DFT results

BBiO4Sr (C2/m) by M05-2X => calculated smallest direct gap 7.586 eV
Al2As3B (I-4m2), (001) in-plane biaxial strain of -1.5% by LDA => calculated smallest direct gap 0.986 eV
InAl4P3As2 (Imm2), -2.4% biaxial strain in the (001) plane by HSE06 => calculated smallest direct gap 2.275 eV, strain energy 10.30 meV/atom, mean in-plane normal stress in the tension-positive convention -3.145 GPa
ordered In0.5Al0.5P0.25As0.75 (P-4m2), biaxially strained by +2% in the (110) plane, cell otherwise fixed by rev-vdW-DF2 => calculated smallest direct gap 0.328 eV
Br5H2In (P1), at the lattice parameters of H2GaBr5 by DD-r2SCANH => calculated smallest direct gap 5.362 eV
Ag2B2SeTe3 (C2), +3% biaxial strain in the (001) plane by r2SCAN0 => calculated smallest direct gap 2.612 eV
ferruccite (sodium borofluoride) (Cmcm), under an applied pressure of 1.5 GPa by GGA-PBEsol => calculated smallest direct gap 8.442 eV
ordered Zn0.5Hg0.5Se (Cm), uniaxial strain ∥ [001]: +2% by HSE06 => calculated smallest direct gap 0.864 eV
HfPtSe6Ti (P312) by HSE03 => calculated smallest direct gap 1.049 eV
ordered In0.4Al0.6N (I-4m2) by r2SCAN0 => calculated smallest direct gap 3.656 eV
ordered Mg0.5Zn0.5GeAs2 (I-4) by HSE12s => calculated smallest direct gap 1.245 eV
Cd2MgTe6Zn3 (Pmm2) by DD-RSH-CAM => calculated smallest direct gap 2.362 eV